Crystal	Symmetry	Method	Result
SmGa6	P4/nbm	r²SCAN	shortest Ga–Ga distance 2.43 Å; shortest Sm–Ga distance 3.11 Å
Nb8C3N2	C2/m	r²SCAN	shortest Nb–N distance 2.12 Å; shortest Nb–C distance 2.17 Å
Ag2MnSe3	C2/c	r²SCAN	shortest Mn–Se distance 2.50 Å; shortest Ag–Se distance 2.68 Å
BaCuAl3	I4mm	r²SCAN	shortest Cu–Al distance 2.57 Å; shortest Al–Al distance 2.74 Å; shortest Ba–Al distance 3.36 Å
BaAl2	P6/mmm	r²SCAN	shortest Al–Al distance 2.64 Å; shortest Ba–Al distance 3.72 Å
Ba3AgZn2	P4/mmm	r²SCAN	shortest Ba–Zn distance 3.53 Å; shortest Ba–Ag distance 3.55 Å
Co2ZnAl	Fm-3m	r²SCAN	shortest Co–Al distance 2.46 Å; shortest Co–Zn distance 2.46 Å
Ti2MnB2	Immm	r²SCAN	shortest B–B distance 1.76 Å; shortest Mn–B distance 2.13 Å; shortest Ti–B distance 2.36 Å
Li3CuNp2S6	C2/m	r²SCAN	shortest Li–S distance 2.65 Å; shortest Cu–S distance 2.66 Å; shortest Np–S distance 2.69 Å
RbCa2NpO6	R3	r²SCAN	shortest Np–O distance 2.00 Å; shortest Ca–O distance 2.28 Å; shortest Rb–O distance 2.67 Å
Ti3PdIn2	P4/mmm	r²SCAN	shortest Ti–Pd distance 2.77 Å; shortest In–In distance 2.95 Å; shortest Ti–Ti distance 2.95 Å
CdScPuO6	P-31c	r2SCAN+U	shortest Pu–O distance 2.00 Å; shortest Sc–O distance 2.11 Å; shortest Cd–O distance 2.34 Å
EuNi2Cu3	P6/mmm	r²SCAN	shortest Ni–Cu distance 2.46 Å; shortest Eu–Ni distance 2.88 Å
Sc3NiSi3	Pnma	r²SCAN	shortest Ni–Si distance 2.31 Å; shortest Si–Si distance 2.43 Å; shortest Sc–Si distance 2.68 Å
ScZnGe	Pnma	r²SCAN	shortest Zn–Ge distance 2.50 Å; shortest Sc–Ge distance 2.82 Å
Zr3Al4C6	R-3m	r²SCAN	shortest Al–C distance 1.94 Å; shortest Zr–C distance 2.35 Å